Q: What does rVV10 give for tetragonal ordered Sn0.5Ge0.5O (P4/nmm) (-1.5% (001) biaxial strain)?
A: The a-axis length is 3.720 angstrom, the c is 9.539 angstrom, the calculated density is 5.619 g/cm^3, the mean nearest-neighbour distance is 2.172 angstrom, the shortest Sn nearest-neighbour distance is 2.226 angstrom and the longest center-to-vertex distance in the Sn coordination polyhedron is 2.226 angstrom.